Computed values

According to ωB97M-V//ωB97X-D3(BJ), gaseous RuCpH (name: (cyclopentadienyl)hydridoruthenium) has a Ru 4d character of the vertically ionized orbital of 76 %, a C 2p character of the vertically ionized orbital of 14 %, a H 1s character of the vertically ionized orbital of 7 % and a r$_{rms}$ (ionized orbital, vertical ionization) of 1.4 angstrom.
At the r2SCAN+rVV10 level, a 4-atom Sb cluster on α-cristobalite SiO$_2$(101) at 4.9 F nm⁻² (adsorption only, no surface reaction) (remark: this method missed its lab check; the flat form isn't level) shows an energy of the heaped or upright form less the flat-lying form of -1.66 eV.
According to DFT (r2SCAN), tetragonal (P42/nmc) HfO2 with Gd on 12.5% of the cation sites and compensating vacancies on 3.12% of the O sites (clamped to the polar phase's (111) plane at +2% biaxial strain, in its own lowest orientation, one quasi-random Hf28Gd4O62 cell) (remark: not checked against measurements; the tetragonal cell is distorted, and is tetragonal only on average) has a smallest pseudocubic lattice constant of 5.171 angstrom, a b$_{pc}$ (a$_{pc}$ ≤ b$_{pc}$ ≤ c$_{pc}$) of 5.172 angstrom and a largest of the three pseudocubic cell lengths of 5.185 angstrom.
At the DFT (r2SCAN) level, Si-site-doped SiGe (F-43m) with 7.3×10²⁰ Sb atoms per cm³ (3.12% of that sublattice) (neutral dopants arranged periodically in an ordered alloy, fixed undoped r2SCAN cell, without spin-orbit interaction) (remark: not checked against measurements) shows a free electrons per dopant of 1.